Relaxed structures from a DFT study of these cases:
- an O vacancy with added F near the interface of amorphous La2O3 on amorphous HfO2
- an O vacancy near the interface of amorphous La2O3 on amorphous HfO2

They can include metastable forms and reference structures, such as a clean host or a free molecule. Learned potentials proposed many of the starting structures, and made any amorphous part.

A periodic cell (FHf40La36O134, charge -1), relaxed in r2SCAN:
211
Lattice="11 0 0 0 11 0 0 0 24.8596" pbc="T T T"
O 5.856 3.558 0.017
La 2.031 9.132 0.122
O 4.43 6.124 0.348
O 8.288 2.071 0.408
La 1.244 4.628 0.39
Hf 9.704 7.078 0.38
O 0.616 7.368 0.897
La 7.619 10.499 0.898
O 0.745 10.782 0.897
La 4.369 1.892 1.126
O 0.295 2.957 1.545
La 7.626 4.322 1.473
O 8.908 8.501 1.472
O 5.944 8.571 1.592
O 9.548 5.614 1.78
O 2.942 8.492 2.096
O 6.022 0.554 2.274
O 3.635 3.774 2.371
La 4.037 5.972 2.862
La 0.761 0.774 2.983
O 6.385 5.672 3.056
O 3.26 0.795 3.159
La 0.796 7.944 3.34
La 4.587 9.754 3.258
O 9.502 0.119 3.414
La 7.709 7.672 3.419
O 8.181 3.449 3.564
La 10.602 4.249 3.72
O 1.577 5.848 3.801
La 7.579 1.207 4
O 9.736 7.819 4.48
O 6.633 9.381 4.53
O 1.109 9.991 4.486
O 0.974 2.551 4.569
La 3.455 2.749 4.552
O 3.888 8.172 5.019
O 4.288 4.909 5.051
O 5.771 2.231 5.25
La 6.613 4.478 5.304
La 9.871 10.054 5.692
O 7.331 6.63 5.827
O 10.002 4.345 5.907
O 8.476 0.897 6.191
La 2.659 10.443 6.24
La 2.606 6.381 6.327
O 0.682 7.664 6.513
La 9.612 6.553 6.635
La 5.694 8.206 6.572
O 2.837 1.911 6.762
La 0.489 2.597 6.934
O 5.067 10.448 7.119
O 0.569 10.867 7.184
La 6.56 1.218 7.414
O 1.676 4.54 7.646
O 9.094 8.82 7.652
O 6.466 3.539 7.919
O 4.341 5.851 7.882
O 3.056 8.703 7.859
La 3.9 3.502 8.275
La 0.644 8.837 8.547
O 9.606 6.046 8.953
O 5.909 8.14 9.096
O 0.471 2.39 9.337
La 4.354 9.988 9.391
O 7.418 0.258 9.523
O 4.479 1.394 9.542
La 7.681 4.85 9.555
La 8.048 8.934 9.701
La 0.542 4.948 9.936
La 3.958 6.63 9.973
O 1.68 7.098 10.011
O 2.076 10.345 10.006
La 9.687 1.012 10.215
O 2.873 4.074 10.375
O 10.235 9.636 10.4
O 9.089 3.414 10.565
La 2.121 1.461 10.719
O 5.882 4.139 11.113
La 6.139 1.827 11.297
O 3.9 8.595 11.526
O 7.746 6.075 11.664
La 1.279 8.886 11.771
O 8.345 1.216 12.145
O 0.093 1.385 12.217
O 3.868 1.696 12.346
O 4.403 5.917 12.345
O 10.764 7.09 12.31
O 7.652 9.591 12.281
O 0.891 4.636 12.417
La 3.128 3.942 12.795
Hf 6.359 5.209 12.832
La 9.605 3.27 12.909
La 8.665 7.711 13.057
O 2.054 10.794 13.162
O 7.167 3.355 13.334
Hf 4.207 7.734 13.301
O 2.197 7.51 13.542
O 6.012 0.801 13.601
Hf 8.035 10.981 13.641
O 6.203 7.26 13.682
Hf 0.707 6.183 13.8
Hf 3.876 0.431 13.992
Hf 0.44 0.606 14.132
O 9.937 9.915 14.072
O 4.364 9.482 14.348
O 9.58 1.52 14.52
O 5.187 4.435 14.489
O 1.289 2.342 14.653
O 7.893 5.838 14.703
O 10.564 4.603 14.758
Hf 6.232 2.512 14.94
O 2.318 5.093 14.871
O 4.14 2.099 15.02
O 10.34 7.273 14.99
O 7.643 9.186 15.26
O 4.368 7.092 15.442
O 7.484 0.9 15.647
Hf 6.579 7.162 15.731
O 2.651 10.918 15.845
Hf 1.09 3.765 16.018
Hf 9.676 8.953 16.016
O 8.118 3.44 16.061
Hf 4.054 5.05 16.083
Hf 9.33 5.527 16.15
O 10.969 0.082 16.202
Hf 3.898 9.138 16.329
O 5.063 0.116 16.36
Hf 9.322 1.456 16.618
O 8.515 7.332 16.754
O 5.522 2.904 16.904
O 2.921 3.506 16.858
O 0.336 5.686 16.938
Hf 6.803 10.366 16.914
O 5.735 8.6 16.983
O 5.886 5.54 17.082
O 2.199 8.396 17.144
Hf 3.755 1.592 17.154
O 10.688 2.894 17.217
O 8.805 10.455 17.419
Hf 1.441 10.353 17.529
O 3.338 6.12 17.698
O 10.831 8.935 17.687
Hf 7.149 3.636 17.844
O 1.845 1.39 18.06
O 8.678 5.046 18.101
O 8.042 1.841 18.175
O 3.498 10.314 18.202
Hf 1.361 6.619 18.364
O 6.773 7.05 18.88
O 6.195 10.369 18.876
O 1.426 4.515 19.023
Hf 4.888 6.253 18.966
O 4.543 1.697 19.156
Hf 0.557 2.623 19.21
O 10.173 0.996 19.313
O 8.628 8.442 19.258
Hf 9.911 9.942 19.333
Hf 8.697 6.445 19.523
O 0.995 10.192 19.55
O 10.795 6.889 19.715
O 6.995 3.201 19.825
O 4.501 4.55 19.858
Hf 4.426 10.796 19.914
Hf 6.745 8.748 20.028
O 2.652 6.669 20.156
O 9.904 3.308 20.343
O 4.892 7.812 20.255
Hf 8.447 1.78 20.383
F 7.023 5.493 20.551
O 8.394 10.615 20.744
Hf 5.264 2.791 20.82
Hf 2.47 4.673 20.825
O 1.719 2.597 20.863
O 3.183 9.602 21.143
O 10.383 9.097 21.29
O 5.727 9.984 21.35
O 9.201 5.803 21.499
Hf 1.257 9.908 21.492
O 0.698 5.136 21.574
O 7.6 7.808 21.625
O 4.103 1.036 21.656
O 6.699 1.601 21.697
Hf 3.659 7.605 21.892
O 3.73 3.488 22.042
Hf 10.909 6.965 21.994
Hf 10.142 3.982 22.327
O 9.094 2.131 22.427
O 6.134 4.088 22.444
O 1.581 8.127 22.519
Hf 8.552 9.448 22.522
O 3.032 5.812 22.628
Hf 7.383 5.843 22.581
O 1.104 0.415 22.687
Hf 2.486 1.989 22.825
O 5.433 6.596 22.791
Hf 5.014 10.675 23.095
O 0.665 3.059 23.418
O 9.674 7.968 23.37
Hf 7.259 2.488 23.53
O 8.434 4.309 23.528
Hf 4.523 4.711 23.67
O 4.163 8.789 23.658
O 10.7 5.685 23.755
O 6.743 9.333 23.78
O 9.091 10.656 23.924
O 3.383 0.533 24.123
O 6.07 0.898 24.234
O 3.092 3.332 24.398
La 10.484 1.354 24.578
O 7.453 6.573 24.563
Hf 5.72 7.683 24.687

A periodic cell (FHf40La36O134, charge -1), relaxed in r2SCAN:
211
Lattice="11 0 0 0 11 0 0 0 24.8596" pbc="T T T"
O 5.818 3.58 0.06
La 1.969 9.157 0.096
La 1.176 4.697 0.304
Hf 9.633 7.105 0.332
O 8.271 2.139 0.389
O 4.39 6.126 0.402
O 0.569 7.361 0.837
La 7.593 10.528 0.903
O 0.685 10.809 0.885
La 4.35 1.908 1.122
O 0.288 3.007 1.508
La 7.594 4.334 1.468
O 8.874 8.514 1.465
O 5.911 8.551 1.643
O 9.532 5.62 1.723
O 2.874 8.552 2.079
O 6.001 0.567 2.275
O 3.679 3.762 2.409
La 4.021 5.971 2.869
La 0.751 0.78 2.973
O 6.375 5.683 3.083
O 3.237 0.795 3.172
La 0.753 7.958 3.292
La 4.557 9.758 3.256
O 9.493 0.131 3.431
La 7.681 7.69 3.424
O 8.167 3.452 3.559
La 10.597 4.261 3.681
O 1.557 5.879 3.778
La 7.567 1.212 4.009
O 0.965 2.567 4.55
O 9.72 7.827 4.479
O 6.622 9.401 4.548
O 1.087 9.994 4.485
La 3.455 2.743 4.556
O 3.886 8.169 5.014
O 4.27 4.907 5.074
O 5.769 2.231 5.272
La 6.605 4.488 5.293
La 9.864 10.055 5.694
O 7.321 6.637 5.838
O 10.003 4.361 5.882
O 8.481 0.909 6.207
La 2.64 10.446 6.239
La 2.596 6.395 6.316
O 0.67 7.671 6.525
La 9.605 6.556 6.628
La 5.687 8.212 6.572
O 2.816 1.91 6.766
La 0.472 2.616 6.909
O 5.061 10.45 7.128
O 0.559 10.867 7.195
La 6.557 1.218 7.417
O 1.664 4.552 7.639
O 9.089 8.822 7.67
O 6.468 3.541 7.926
O 4.332 5.857 7.88
O 3.057 8.701 7.857
La 3.905 3.511 8.25
La 0.641 8.835 8.55
O 9.603 6.032 8.955
O 5.913 8.12 9.118
O 0.461 2.404 9.318
La 4.359 9.983 9.39
O 7.395 0.232 9.541
O 4.487 1.392 9.529
La 7.684 4.836 9.547
La 8.053 8.924 9.72
La 0.566 4.953 9.911
La 3.96 6.632 9.967
O 1.686 7.098 10.011
O 2.082 10.344 10.007
La 9.698 0.999 10.17
O 2.875 4.051 10.349
O 10.236 9.631 10.405
O 9.03 3.34 10.527
La 2.129 1.474 10.675
O 5.851 4.131 11.086
La 6.145 1.799 11.28
O 3.917 8.599 11.545
O 7.857 5.921 11.769
La 1.287 8.886 11.775
O 8.366 1.181 12.129
O 0.098 1.37 12.181
O 3.863 1.649 12.335
O 4.385 5.904 12.335
O 10.786 7.095 12.329
O 7.637 9.527 12.331
O 0.922 4.642 12.393
La 3.133 3.908 12.785
Hf 6.329 5.15 12.794
La 9.597 3.266 12.867
La 8.68 7.666 13.137
O 2.047 10.736 13.208
O 7.174 3.323 13.314
Hf 4.224 7.719 13.307
O 6.028 0.777 13.581
O 2.225 7.515 13.557
Hf 8.062 10.971 13.613
O 6.222 7.177 13.668
Hf 0.75 6.178 13.792
Hf 3.879 0.393 13.985
Hf 0.42 0.606 14.106
O 9.901 9.908 14.075
O 4.419 9.454 14.395
O 9.607 1.549 14.528
O 5.233 4.403 14.489
O 1.366 2.305 14.575
O 10.599 4.59 14.709
O 2.39 5.045 14.848
Hf 6.284 2.461 14.941
O 7.949 5.903 14.913
O 4.181 2.035 15.032
O 10.387 7.282 14.997
O 4.415 7.053 15.448
O 7.72 8.921 15.444
O 7.52 0.752 15.618
Hf 6.501 7.111 15.733
Hf 1.136 3.714 15.947
O 2.726 10.897 15.893
O 8.045 3.271 16.031
Hf 4.112 4.929 16.128
Hf 9.79 8.98 16.074
O 0.006 0.031 16.162
Hf 9.48 5.524 16.171
O 5.131 0.074 16.447
Hf 3.93 9.121 16.385
Hf 9.294 1.452 16.668
O 5.457 2.99 16.867
O 2.911 3.459 16.86
O 0.496 5.67 16.872
Hf 6.844 10.273 16.979
O 10.688 2.929 17.133
O 5.931 5.526 17.126
O 8.986 7.276 17.116
O 5.744 8.517 17.089
Hf 3.797 1.557 17.168
O 2.224 8.38 17.164
O 8.836 10.437 17.418
Hf 1.476 10.386 17.565
O 3.43 6.084 17.699
Hf 7.125 3.658 17.822
O 10.899 9.038 17.773
O 1.873 1.407 18.03
O 8.758 4.913 18.013
O 7.894 1.806 18.182
Hf 1.503 6.595 18.323
O 3.512 10.292 18.256
O 6.255 10.318 18.934
O 10.132 1.082 19.029
O 1.412 4.517 19.011
O 6.914 6.891 18.992
O 4.624 1.655 19.139
Hf 4.959 6.168 19.053
Hf 8.94 6.582 19.146
Hf 0.581 2.645 19.16
O 8.607 8.569 19.344
Hf 9.919 10.064 19.352
O 0.998 10.372 19.613
O 4.311 4.395 19.721
O 10.924 6.991 19.651
O 7.002 3.411 19.831
Hf 4.482 10.782 19.947
Hf 6.721 8.656 20.075
O 2.726 6.617 20.156
O 4.835 7.874 20.16
Hf 8.415 1.861 20.337
O 9.93 3.285 20.307
O 1.703 2.587 20.842
Hf 5.234 2.842 20.799
Hf 2.431 4.656 20.84
F 6.163 5.669 20.781
O 8.522 10.795 20.79
O 3.208 9.62 21.212
O 9.031 5.87 21.254
O 10.376 9.14 21.281
O 5.79 9.998 21.39
O 0.619 5.196 21.495
Hf 1.264 9.927 21.505
O 6.719 1.665 21.607
O 4.112 1.054 21.655
O 7.491 7.904 21.769
Hf 10.813 7.014 21.922
Hf 3.624 7.584 21.893
O 3.707 3.499 22.052
Hf 10.089 4.034 22.267
O 9.076 2.184 22.418
O 6.078 4.05 22.501
Hf 7.3 5.895 22.494
O 1.542 8.091 22.455
Hf 8.533 9.534 22.506
O 1.084 0.422 22.71
O 2.965 5.799 22.654
Hf 2.475 1.995 22.823
O 5.335 6.624 22.876
Hf 4.984 10.66 23.116
O 9.652 8.048 23.349
O 0.628 3.119 23.359
O 8.382 4.376 23.425
Hf 7.24 2.523 23.49
Hf 4.488 4.718 23.711
O 10.594 5.732 23.656
O 4.109 8.792 23.687
O 6.676 9.386 23.855
O 9.041 10.714 23.933
O 3.354 0.546 24.125
O 6.044 0.948 24.185
O 3.043 3.339 24.408
O 7.418 6.6 24.512
La 10.457 1.416 24.558
Hf 5.681 7.7 24.709

A periodic cell (FHf40La36O134, charge -1), relaxed in HSE06:
211
Lattice="11 0 0 0 11 0 0 0 24.8596" pbc="T T T"
La 2.018 9.155 0.1
La 1.261 4.719 0.161
O 4.497 6.107 0.328
Hf 9.693 7.124 0.315
O 8.28 2.144 0.371
O 0.602 7.364 0.864
La 7.595 10.544 0.875
O 0.765 10.851 0.875
La 4.386 1.92 1.064
La 7.599 4.379 1.413
O 8.891 8.543 1.416
O 0.343 3.056 1.454
O 5.941 8.586 1.573
O 9.466 5.686 1.74
O 2.939 8.483 2.083
O 6.035 0.596 2.274
O 3.796 3.748 2.365
La 4.027 5.963 2.8
La 0.808 0.788 2.965
O 6.393 5.723 3.026
O 3.286 0.798 3.152
La 4.598 9.755 3.211
La 0.813 7.949 3.297
O 9.551 0.206 3.45
La 7.746 7.701 3.362
O 8.161 3.489 3.489
La 10.67 4.269 3.609
O 1.603 5.874 3.741
La 7.609 1.266 3.98
O 1.119 9.992 4.444
O 1.045 2.594 4.502
La 3.522 2.744 4.525
O 9.755 7.866 4.457
O 6.62 9.353 4.493
O 4.295 4.959 4.997
O 3.888 8.262 5.05
La 6.615 4.556 5.147
O 5.835 2.304 5.273
La 9.898 10.068 5.656
O 10.087 4.369 5.8
O 7.347 6.642 5.796
O 8.454 0.866 6.161
La 2.679 10.425 6.195
La 2.635 6.388 6.328
O 0.7 7.603 6.535
La 5.734 8.258 6.51
La 9.63 6.536 6.597
O 2.872 1.939 6.721
La 0.551 2.644 6.865
O 5.088 10.463 7.122
O 0.607 10.834 7.134
La 6.582 1.234 7.394
O 1.685 4.532 7.642
O 9.134 8.806 7.642
O 3.036 8.725 7.839
O 4.3 5.811 7.921
O 6.436 3.447 8.143
La 3.91 3.485 8.293
La 0.649 8.854 8.518
O 9.609 5.924 8.884
O 5.918 8.155 9.085
O 0.488 2.361 9.291
La 4.339 9.96 9.354
O 7.449 0.278 9.504
O 4.417 1.343 9.597
La 7.705 4.818 9.609
La 8.053 9.002 9.649
La 0.548 4.901 9.894
La 3.94 6.626 9.985
O 1.679 7.09 10.014
O 2.083 10.317 10.021
La 9.7 1.039 10.21
O 2.862 4.043 10.382
O 10.236 9.665 10.362
O 9.17 3.422 10.585
La 2.126 1.433 10.697
O 5.867 4.098 11.174
La 6.086 1.81 11.294
O 3.902 8.579 11.553
O 7.79 5.97 11.75
La 1.288 8.854 11.751
O 8.326 1.223 12.136
O 0.075 1.387 12.22
O 7.646 9.563 12.312
O 3.819 1.694 12.373
O 0.891 4.676 12.425
O 4.386 5.904 12.352
O 10.749 7.138 12.36
La 3.104 3.95 12.786
La 9.592 3.266 12.902
Hf 6.337 5.163 12.866
La 8.638 7.687 13.09
O 2.011 10.742 13.2
Hf 4.198 7.717 13.321
O 7.176 3.342 13.384
O 6.003 0.776 13.582
O 2.192 7.497 13.554
Hf 8.022 10.995 13.616
O 6.19 7.208 13.694
Hf 0.688 6.194 13.819
Hf 3.845 0.383 13.983
Hf 0.399 0.606 14.128
O 9.861 9.908 14.106
O 4.386 9.451 14.403
O 5.147 4.393 14.52
O 9.569 1.532 14.553
O 1.31 2.308 14.648
O 10.57 4.575 14.747
O 7.887 5.831 14.783
O 2.329 5.094 14.905
Hf 6.254 2.459 14.971
O 10.281 7.263 15.019
O 4.167 1.982 15.065
O 7.665 8.981 15.42
O 4.395 7.088 15.496
O 7.479 0.778 15.658
Hf 6.575 7.127 15.746
O 2.704 10.882 15.882
Hf 1.115 3.738 15.997
Hf 9.714 8.949 16.033
O 8.044 3.344 16.103
Hf 4.062 5.026 16.132
Hf 9.311 5.375 16.171
O 10.973 10.998 16.18
Hf 3.942 9.121 16.399
O 5.115 0.001 16.469
Hf 9.261 1.457 16.672
O 5.493 2.887 16.86
O 2.932 3.479 16.853
O 0.314 5.681 16.94
O 8.588 7.14 17.02
Hf 6.833 10.264 17.043
O 5.931 5.602 17.108
Hf 3.783 1.531 17.16
O 10.669 2.914 17.174
O 2.21 8.397 17.156
O 5.761 8.456 17.192
O 8.84 10.431 17.412
Hf 1.441 10.36 17.543
O 10.851 8.877 17.726
O 3.298 6.097 17.802
Hf 7.037 3.597 17.95
O 1.846 1.398 18.019
O 8.673 4.842 18.08
O 7.895 1.777 18.209
O 3.472 10.334 18.228
Hf 1.319 6.716 18.32
Hf 4.936 6.354 18.946
O 1.446 4.547 19.026
O 6.258 10.343 18.977
O 10.139 1.007 19.118
F 5.103 4.185 19.075
O 4.625 1.636 19.157
Hf 0.579 2.636 19.168
Hf 8.795 6.494 19.181
O 8.423 8.508 19.185
Hf 9.864 9.958 19.318
O 10.675 6.903 19.593
O 0.955 10.258 19.553
O 6.815 6.536 19.727
O 4.715 8.142 19.871
Hf 4.451 10.723 19.935
O 7.173 3.327 19.968
Hf 6.673 8.666 20.17
O 9.976 3.232 20.339
Hf 8.498 1.79 20.38
O 1.988 7.011 20.404
O 4.103 5.781 20.611
O 1.738 2.629 20.812
Hf 5.338 2.767 20.799
Hf 2.334 4.745 20.849
O 8.506 10.687 20.795
O 10.382 9.067 21.202
O 3.188 9.629 21.242
O 9.037 5.817 21.307
O 5.758 9.974 21.405
O 0.55 5.132 21.501
Hf 1.256 9.92 21.491
O 4.132 1.049 21.643
O 6.695 1.607 21.673
Hf 10.942 7.015 21.847
Hf 3.515 7.51 21.779
O 7.55 7.936 21.81
O 3.75 3.546 21.881
Hf 10.044 4.033 22.299
O 6.13 4.203 22.279
O 9.065 2.172 22.428
Hf 7.354 5.936 22.51
O 1.091 0.467 22.628
O 1.505 8.224 22.639
Hf 8.614 9.51 22.553
Hf 2.51 2.005 22.744
O 5.37 6.651 22.742
O 2.817 5.835 22.843
Hf 4.987 10.659 23.125
O 0.638 3.116 23.332
O 9.749 8.033 23.32
Hf 7.244 2.529 23.516
O 8.358 4.372 23.479
Hf 4.511 4.776 23.563
O 10.615 5.715 23.662
O 4.141 8.8 23.692
O 6.726 9.422 23.829
O 9.116 10.715 23.967
O 3.361 0.554 24.098
O 6.042 0.947 24.222
O 3.114 3.336 24.284
O 7.453 6.632 24.448
La 10.512 1.43 24.572
Hf 5.689 7.726 24.65
O 5.848 3.605 24.748

A periodic cell (FHf40La36O134, charge -1), relaxed in HSE06:
211
Lattice="11 0 0 0 11 0 0 0 24.8596" pbc="T T T"
La 1.998 9.152 0.105
La 1.252 4.698 0.197
O 4.472 6.119 0.33
O 8.271 2.145 0.375
Hf 9.668 7.123 0.361
O 0.583 7.374 0.885
La 7.585 10.547 0.889
O 0.755 10.846 0.88
La 4.376 1.921 1.073
La 7.593 4.355 1.444
O 0.33 3.058 1.466
O 8.868 8.546 1.45
O 5.921 8.588 1.58
O 9.448 5.686 1.777
O 2.917 8.508 2.077
O 6.021 0.599 2.277
O 3.747 3.757 2.359
La 4.026 5.956 2.816
La 0.792 0.785 2.974
O 6.376 5.706 3.045
O 3.272 0.803 3.15
La 4.582 9.759 3.22
La 0.805 7.953 3.321
La 7.722 7.689 3.392
O 9.54 0.205 3.461
O 8.159 3.481 3.524
La 10.652 4.268 3.643
O 1.593 5.878 3.769
La 7.593 1.258 3.994
O 1.027 2.587 4.516
La 3.503 2.741 4.53
O 9.742 7.87 4.471
O 6.597 9.352 4.501
O 1.108 9.999 4.458
O 4.282 4.942 5.01
O 3.866 8.256 5.05
La 6.596 4.539 5.213
O 5.81 2.286 5.266
La 9.887 10.072 5.673
O 10.09 4.376 5.829
O 7.333 6.647 5.808
O 8.429 0.858 6.172
La 2.666 10.432 6.211
La 2.616 6.387 6.324
O 0.688 7.616 6.54
La 5.707 8.256 6.527
La 9.618 6.549 6.611
O 2.865 1.942 6.73
La 0.549 2.646 6.888
O 5.076 10.469 7.125
O 0.592 10.846 7.151
La 6.563 1.243 7.404
O 1.699 4.534 7.649
O 9.128 8.809 7.659
O 4.301 5.843 7.905
O 3.03 8.743 7.851
O 6.45 3.509 8.03
La 3.911 3.507 8.289
La 0.641 8.856 8.534
O 9.624 5.925 8.894
O 5.904 8.175 9.089
O 0.49 2.372 9.305
La 4.332 9.984 9.363
O 7.443 0.292 9.517
O 4.442 1.367 9.583
La 7.721 4.806 9.591
La 8.04 9.009 9.669
La 0.562 4.92 9.912
La 3.95 6.651 9.976
O 1.686 7.1 10.014
O 2.075 10.335 10.032
La 9.709 1.03 10.22
O 2.873 4.053 10.377
O 10.23 9.648 10.376
O 9.153 3.4 10.587
La 2.128 1.451 10.708
O 5.888 4.091 11.148
La 6.107 1.799 11.314
O 3.901 8.595 11.561
O 7.796 5.992 11.716
La 1.298 8.861 11.766
O 8.341 1.209 12.15
O 0.083 1.371 12.22
O 4.405 5.912 12.327
O 7.649 9.559 12.317
O 3.829 1.683 12.374
O 0.907 4.662 12.428
O 10.772 7.118 12.352
La 3.126 3.953 12.781
Hf 6.355 5.167 12.833
La 9.612 3.246 12.908
La 8.667 7.687 13.083
O 2.019 10.732 13.224
Hf 4.211 7.714 13.323
O 7.199 3.349 13.374
O 6.013 0.777 13.588
O 2.208 7.486 13.554
Hf 8.031 10.984 13.632
O 6.209 7.213 13.664
Hf 0.705 6.189 13.824
Hf 3.858 0.376 13.992
Hf 0.397 0.59 14.146
O 9.871 9.904 14.093
O 4.403 9.443 14.421
O 5.157 4.383 14.471
O 9.57 1.523 14.574
O 1.304 2.299 14.643
O 10.57 4.577 14.745
O 7.907 5.85 14.778
O 2.354 5.068 14.906
Hf 6.282 2.474 14.974
O 10.318 7.279 15.01
O 4.176 1.974 15.069
O 7.683 8.984 15.422
O 4.422 7.066 15.48
O 7.473 0.777 15.668
Hf 6.574 7.144 15.709
O 2.719 10.866 15.909
Hf 1.108 3.733 15.985
Hf 9.738 8.948 16.04
O 8.039 3.344 16.116
Hf 4.101 4.937 16.127
Hf 9.306 5.357 16.179
O 10.989 10.963 16.178
Hf 3.949 9.095 16.417
O 5.117 -0.001 16.499
Hf 9.23 1.477 16.708
O 5.462 2.966 16.82
O 2.906 3.446 16.857
O 0.321 5.657 16.953
O 8.658 7.144 17.033
O 5.991 5.615 17.06
Hf 6.835 10.259 17.055
Hf 3.785 1.531 17.162
O 10.679 2.904 17.179
O 2.212 8.36 17.159
O 5.778 8.446 17.187
O 8.837 10.435 17.421
Hf 1.448 10.334 17.556
O 10.848 8.899 17.746
O 3.365 6.044 17.771
O 1.863 1.364 18.048
Hf 6.999 3.629 18.019
O 8.681 4.838 18.093
O 7.829 1.771 18.224
Hf 1.397 6.657 18.325
O 3.474 10.27 18.261
Hf 5.047 6.177 18.879
O 1.458 4.519 19.034
O 6.246 10.29 18.993
O 10.114 1.025 19.08
O 4.642 1.614 19.137
O 5.203 4.205 19.128
Hf 0.592 2.616 19.165
Hf 8.88 6.513 19.159
O 8.44 8.506 19.208
Hf 9.849 9.971 19.32
O 10.771 6.929 19.649
O 0.926 10.281 19.573
O 6.898 6.516 19.681
Hf 4.458 10.739 19.939
O 7.275 3.357 20.035
O 4.748 7.94 19.967
Hf 6.654 8.607 20.165
O 2.267 6.829 20.276
Hf 8.508 1.795 20.398
O 10.017 3.223 20.366
Hf 5.354 2.846 20.73
O 1.722 2.63 20.837
F 4.298 5.671 20.759
O 8.506 10.703 20.808
Hf 2.313 4.745 20.873
O 10.355 9.076 21.243
O 3.157 9.597 21.185
O 9.059 5.832 21.33
O 5.724 9.924 21.408
O 0.569 5.164 21.548
Hf 1.233 9.923 21.492
O 4.101 1.029 21.644
O 6.683 1.619 21.663
Hf 3.555 7.564 21.796
O 7.551 7.926 21.817
O 3.756 3.549 21.872
Hf 10.838 7.024 21.933
Hf 10.052 4.021 22.308
O 6.134 4.219 22.307
O 9.068 2.167 22.447
Hf 7.362 5.935 22.534
O 1.505 8.172 22.557
Hf 8.572 9.533 22.556
O 1.098 0.459 22.651
Hf 2.521 1.998 22.739
O 2.864 5.845 22.792
O 5.38 6.668 22.756
Hf 4.986 10.684 23.121
O 0.629 3.121 23.354
O 9.701 8.047 23.367
Hf 7.231 2.535 23.504
O 8.368 4.368 23.484
Hf 4.512 4.773 23.581
O 10.597 5.73 23.696
O 4.119 8.806 23.67
O 6.709 9.428 23.835
O 9.104 10.711 23.98
O 3.366 0.554 24.113
O 6.042 0.955 24.225
O 3.11 3.342 24.28
O 7.438 6.626 24.475
La 10.497 1.428 24.577
Hf 5.677 7.731 24.656
O 5.843 3.607 24.769
